Computed values

## a-SiO2 with an OH site density of 4.1 sites/nm², tetrakis(dimethylamido)hafnium adsorbed on a full inhibitor layer of bis(dimethylamino)dimethylsilane (bound by SiMe2(NMe2)2 + H* → SiC4H12N* + C2H7N; 2.1 per nm²), surface cell area 1.45 nm²
transition-state theory on HSE06-D3(BJ)//r2SCAN+rVV10 results
remark: not checked against measurements; one patch of a glass that a learned potential made; the slab has a lower form; with estimated vibrations
log10 of the rate constant of molecular desorption in s⁻¹ (150 °C): 11.4
log10 of the rate constant of molecular desorption in s⁻¹ (250 °C): 12.9

## low-density amorphous InGaZnO4 (4.75 g/cm³), In atom (bonded to 5 O; 3.81 Å from the defect) at an O vacancy holding two H (charge 0; as two H on metals; the missing O was bonded to 2 In and 1 Zn; nearest metals In at 2.1 Å, In at 2.5 Å, Zn at 2.5 Å, Zn at 2.6 Å and Zn at 3.7 Å)
LAK on r2SCAN geometries results
remark: such values missed their lab check, which had only other elements; a learned potential made the glass
quadrupole coupling C_Q of ¹¹⁵In: 222 MHz

## reaction Ru(C2H5)Cp(CO)2* + O* → Ru(C2H5)Cp(CO)* + CO2* on Ru(0001) precovered with 7.5 O per nm², supercell area of 1.59 nm²
RPBE//rev-vdW-DF2 results
remark: the clean surface's value is doubtful; the barrier may be too low, as DFT didn't follow the whole path; the clean surface's cell may differ in width
energy of the transition state less that on the clean surface, both relative to the gas: 1.97 eV

## HfO2(-111) (monoclinic, hydroxylated, terminal OH 2.3/nm², bridging OH 2.3/nm²), band of the bend of OH bonded to two Hf (the higher in wavenumber of 2 such; 2 modes per cell) at the reacting site before the step O-H* + Hf(OMe)4 → O-Hf(OMe)3* + MeOH, 1.3 nm² surface cell
rev-vdW-DF2 results
remark: such values missed their lab check in r2SCAN+rVV10
harmonic wavenumber (intensity-weighted mean): 1075 cm-1